Computed values

amorphous InGaZnO4 (cooled at 270 K/ps), O atom (neighbours Ga at 1.79 Å (which has 4 O), Zn at 1.93 Å (4 O), Zn at 1.99 Å (4 O); 2.6 Å from the defect) at interstitial H (charge -1; as H on metal; nearest metals Ga at 1.6 Å, Ga at 2.0 Å, In at 2.6 Å, Zn at 3.5 Å and Zn at 3.5 Å) by LAK ΔSCF on r²SCAN geometries (remark: not checked against measurements; a learned potential made the glass; usually not the lowest form at this charge; without the cell's charged background, about 0.2 eV higher per unit of positive charge) => O 1s binding energy relative to the average for oxygen in the defect-free film -0.63 eV
α-cristobalite SiO2(101) surface with 4.9 single silanol groups per nm², O atom (in Cl3H2HfO3Zr; bonded to H and Zr; accepting an H bond from O) of the adsorbed product of the step Zr-O-H* + HfCl4 → Zr-O-HfCl3* + HCl (earlier: ZrCl4 binds at O-H and loses Cl as HCl, then H2O replaces the grafted group's Cl with OH, releasing HCl (three times)), adsorbate coverage of 0.61 per nm² by PBEsol ΔSCF on r²SCAN+rVV10 geometries (remark: not checked against measurements; the product may have lower forms) => EB(O 1s) − EB(O 1s of O bonded to 2 H in gas-phase H2O) -1.80 eV